Calculated properties

When hexagonal BiMnO₃ [P6₃cm] is calculated with r2SCAN+rVV10, by a search for non-collinear orders, the net moment with spins free to turn is 0.00 μB per formula unit. We ran r2SCAN, by a search for non-collinear orders on trigonal Nb₂V₄O₉ [P3c1] and found that its net moment with spins free to turn is 0.00 μB per formula unit.